First-principles data

crystal	system	method	remark	result
N2H4 adsorbate on Ru(10-15) predosed with 1.2 dmpd per square nanometre	1.69 nm² cell, dmpd: 2,4-dimethylpentadienyl	optB88-vdW//rev-vdW-DF2	the same calculation in rev-vdW-DF2 missed its lab check on clean surfaces	adsorption energy (negative if bound) -1.70 eV
SiH2Cl2 adsorption on the Ru/Si-terminated CsCl-type RuSi(110) surface bearing 12.3 O per nm²	0.97 nm² cell	r2SCAN+rVV10//rev-vdW-DF2	the same calculation in rev-vdW-DF2 missed its lab check on clean surfaces; the surface itself rearranges; it may split as it lands; the layer has a lower arrangement that the search missed; the search may have missed a lower arrangement of the layer; may include a further rebuilding of the surface	adsorption energy (negative if bound) -0.47 eV
SiH2Cl2 adsorbed on Si-terminated NbSi2(10-12) precovered with 16.9 Nb per nm²	1.53 nm² cell	r2SCAN+rVV10//rev-vdW-DF2	the same calculation in rev-vdW-DF2 missed its lab check on clean surfaces; the surface itself rearranges; an adsorbed state may be short-lived; it may split as it lands; the layer has a lower arrangement that the search missed; the layer is metastable	adsorption energy (negative if bound) -3.54 eV
Al(CH3)3 adsorbate on the Al-terminated (100) surface of RuAl precovered with 2.5 C₂H₅C₅H₄ per nm²	1.61 nm² cell	r2SCAN+rVV10//rev-vdW-DF2	the same calculation in rev-vdW-DF2 missed its lab check on clean surfaces	adsorption energy (negative if bound) -0.79 eV
ZrCl4 adsorbate on a clean amorphous HfO2 substrate	coverage 0.84 per nm², intact	ωB97M-V//r2SCAN+rVV10	not checked against measurements; partly dissociated, with a bond stretched by over 18%; one small patch, and a learned potential made the glass; at best metastable, as a reacted form is lower in r2SCAN+rVV10	adsorption energy (negative if bound) -3.96 eV
AlI3 adsorbate on Al/Cu-terminated η2-CuAl(001) slab (axes b < c < a)	-	RPBE//rev-vdW-DF2	the same calculation in rev-vdW-DF2 missed its lab check	adsorption energy (negative if bound) -1.45 eV; formation energy (against Al(s), HI(g) and H2(g)) -4.13 eV
RhCl3 adsorbed on Si-terminated MnP-type RhSi(011) (axes b < a < c) precovered with 8.2 I per nm²	1.58 nm² cell	r2SCAN+rVV10//rev-vdW-DF2	the same calculation in rev-vdW-DF2 missed its lab check on clean surfaces; the layer rearranges into a higher form than its reference, and a lower one may exist	adsorption energy (negative if bound) -2.52 eV
EtOH adsorbed on bare InAs(110)	coverage 0.64 per nm², intact	r2SCAN+rVV10	this method missed its lab check	adsorption energy (negative if bound) -1.00 eV
H2 on Al/Co-terminated CoAl(110) with 3.3 preadsorbed I atoms/nm²	0.91 nm² cell	optB88-vdW//rev-vdW-DF2	the same calculation in rev-vdW-DF2 missed its lab check on clean surfaces; an adsorbed state may be short-lived; only a state on top of the layer, and a chemisorbed one may have been missed; it may split as it lands	adsorption energy (negative if bound) -0.08 eV
MoF5 on the (110) surface of molybdenum precovered with 7.1 CH3 species per nm²	1.12 nm² cell	rev-vdW-DF2	this method missed its lab check on clean surfaces; the layer rearranges into a higher form than its reference, and a lower one may exist	adsorption energy (negative if bound) -2.61 eV
SiH2I2/α-cristobalite SiO2(101) with 4.9 F nm⁻²	coverage 0.61 per nm², intact	r2SCAN+rVV10	not checked against measurements	adsorption energy (negative if bound) -0.46 eV
MeOH adsorbed on bare zinc-blende ZnS(110)	coverage 0.82 per nm², intact	r2SCAN+rVV10	this method missed its lab check	adsorption energy (negative if bound) -1.03 eV